{"compound": "Na3FeO4", "space_group": "C2/m", "method": "r2SCAN+U", "formation energy [eV atom⁻¹]": -1.47}
{"compound": "BaAgCuTe2", "space_group": "P3m1", "method": "r2SCAN+rVV10", "formation energy [eV atom⁻¹]": -0.79}
{"compound": "CeTi2Si2", "space_group": "I4/mmm", "method": "DFT (PBE)", "formation energy [eV atom⁻¹]": -0.68}
{"compound": "TbAuIn", "space_group": "P63/mmc", "system": "without spin polarization", "method": "r2SCAN meta-GGA", "formation energy [eV atom⁻¹]": -0.80}
{"compound": "PBrF4", "space_group": "Cmcm", "method": "r2SCAN+D4", "formation energy [eV atom⁻¹]": -2.28}
{"compound": "Tl2WO4", "space_group": "C2", "method": "DFT (PBE)", "formation energy [eV atom⁻¹]": -1.66, "experiment": "Tl2WO4 (phase not stated): formation enthalpy = -1159 kJ/mol (298 K)"}
{"compound": "MgAuP", "space_group": "Pnma", "method": "r2SCAN meta-GGA", "formation energy [eV atom⁻¹]": -0.35}
{"compound": "HfZr2O6", "space_group": "I41/amd", "method": "r2SCAN meta-GGA", "formation energy [eV atom⁻¹]": -3.72}
{"compound": "K5Cu4O7(O2)", "space_group": "P1", "method": "r2SCAN meta-GGA", "formation energy [eV atom⁻¹]": -1.06}
{"compound": "Th6GaGe2", "space_group": "I4/mcm", "method": "r2SCAN meta-GGA", "formation energy [eV atom⁻¹]": -0.56}
{"compound": "rocksalt MgTe", "method": "HSE06 hybrid DFT", "formation energy [eV atom⁻¹]": -0.97, "experiment": "MgTe (wurtzite, P63mc): formation enthalpy = -209.3 kJ/mol (298 K)"}
{"compound": "Fe3Co3AsP2", "space_group": "Imm2", "method": "r2SCAN meta-GGA", "formation energy [eV atom⁻¹]": -0.24}
{"compound": "Gd3NCl6", "space_group": "C2/m", "method": "r2SCAN+rVV10", "formation energy [eV atom⁻¹]": -2.47}
{"compound": "NaNiIO6", "space_group": "P312", "method": "r2SCAN+U", "formation energy [eV atom⁻¹]": -0.84}
{"compound": "Tl2OsF6", "space_group": "C2/m", "method": "r2SCAN meta-GGA", "formation energy [eV atom⁻¹]": -1.99}
{"compound": "Li2Mg4Ni9P3", "space_group": "P-3m1", "method": "r2SCAN meta-GGA", "formation energy [eV atom⁻¹]": -0.48}
{"compound": "MgNiP2O7", "space_group": "C2", "method": "r2SCAN+U", "formation energy [eV atom⁻¹]": -2.48}
{"compound": "NbOs2B6", "space_group": "Cmcm", "method": "r2SCAN meta-GGA", "formation energy [eV atom⁻¹]": -0.36}
{"compound": "FeHfO3", "space_group": "R-3", "method": "DFT (PBE)", "formation energy [eV atom⁻¹]": -2.31}
{"compound": "jadeite-type NaAlGe2O6", "space_group": "C2/c", "method": "r2SCAN meta-GGA", "formation energy [eV atom⁻¹]": -2.25}
{"compound": "Ti5O8(SO4)2", "space_group": "I222", "method": "HSE06 hybrid DFT", "formation energy [eV atom⁻¹]": -2.51}
{"compound": "LaMnTeO6", "space_group": "C2/c", "method": "r2SCAN meta-GGA", "formation energy [eV atom⁻¹]": -2.22}
{"compound": "Li2Mn3CuP3", "space_group": "Pmmn", "method": "r2SCAN meta-GGA", "formation energy [eV atom⁻¹]": -0.63}
{"compound": "FrCaBr3", "space_group": "Pm-3m", "method": "HSEsol", "formation energy [eV atom⁻¹]": -2.14}